At the r²SCAN level, the AlGa3P3As(010) surface [Pmm2] (9.7 Å thick layer) shows a surface energy σ of 0.9 J/m^2. At the PBEsol level, the InAsF6(11-20) surface [R-3] (7.6 Å thick layer) shows a surface energy σ of 0.1 J/m^2. At the PBEsol level, the PtBa6As2(010) surface [C2/m] (9.2 Å thick layer) shows a surface energy σ of 0.5 J/m^2. At the HISS level, the NiNbSi2(100) surface [P4/nmm] (3.5 Å thick layer) (remark: doubtful: it includes the strain energy of another functional's geometry) shows a surface energy σ of 2.5 J/m^2. According to PBEsol, the (100) surface of BaRuIrGe2 [I-4m2] (12.8 Å film) has a surface energy σ of 1.5 J/m^2. According to optB86b-vdW, the SnN2(001) surface [Pa-3] (12.7 Å thick layer) (remark: doubtful: it includes the strain energy of another functional's geometry) has a surface energy σ of 1.7 J/m^2. According to r2SCAN+rVV10, the V2NiSe4(010) surface [C2/m] (5.0 Å thick layer) (remark: doubtful: it includes the strain energy of another functional's geometry) has a surface energy σ of 0.7 J/m^2. According to PET-OMat-S (machine-learned potential), the (010) surface of Sc2ZrNiAu2Al3 [Amm2] (18.7 Å film) has a surface energy σ of 1.4 J/m^2.